DFT results

GGA-PBEsol run on Co₅TaV₂ (space group I4/mmm), (100) face, 7.2 Å thin film finished: surface energy = 3.28 J/m2
r2SCAN+rVV10 run on InMoO₄ (space group Cmmm), (010) face, 10.2 Å thin film finished: surface energy = 1.04 J/m2
GGA-PBEsol run on CaCuAl (space group Pnma), (100) surface, 10.5 Å film finished: surface energy = 1.17 J/m2
vdW-DF-cx run on B₂CIr₂La (space group I4/mmm), (100) face, 7.7 Å thin film (remark: doubtful: it includes the strain energy of another functional's geometry) finished: surface energy = 2.52 J/m2
HSE06 hybrid DFT run on RuGeSi (space group P4/nmm), (001) surface, 16.1 Å film (remark: doubtful: it includes the strain energy of another functional's geometry) finished: surface energy = 1.19 J/m2
GGA-PBEsol run on AsIn₃Sb₂ (space group Cmc2₁), (100) face, 8.7 Å thin film finished: surface energy = 0.45 J/m2
OFR2 run on AlV₈ (space group I4/mmm), (110) face, 18.9 Å thin film (remark: doubtful: it includes the strain energy of another functional's geometry) finished: surface energy = 2.93 J/m2
GGA-PBEsol run on Cs2Tl3Cl5 (space group C2/m), (010) surface, 6.8 Å film finished: surface energy = 0.17 J/m2
HSE06 hybrid DFT run on Ga₂IrO₆ (space group Pnnm), (100) face, 9.0 Å thin film (remark: doubtful: it includes the strain energy of another functional's geometry) finished: surface energy = 0.70 J/m2
N12 run on Cd₂HgS₃ (space group Cmc2₁), (100) face, 12.4 Å thin film (remark: doubtful: it includes the strain energy of another functional's geometry) finished: surface energy = 0.29 J/m2
GGA-PBEsol run on BiInO₃ (space group R3c), (11-20) face, 8.8 Å thin film finished: surface energy = 0.99 J/m2
r2SCAN+D3(BJ)-ATM run on ordered Ti₂CS₀.₅Se₀.₅ (space group P-6m2), (11-20) face, 8.0 Å thin film finished: surface energy = 2.44 J/m2
TM run on IrY₃ (space group Pnma), (100) face, 3.6 Å thin film (remark: doubtful: it includes the strain energy of another functional's geometry) finished: surface energy = 1.48 J/m2
PET-OMAD-S (machine-learned potential) run on Cd4ZnS5 (space group Imm2), (100) surface, 8.1 Å film finished: surface energy = 0.41 J/m2
GGA-PBEsol run on AgPdSr₂ (space group P2₁/m), (010) face, 6.9 Å thin film finished: surface energy = 0.72 J/m2
PET-OMat-S (machine-learned potential) run on SrTe3 (space group P-421m), (100) surface, 7.8 Å film finished: surface energy = 0.01 J/m2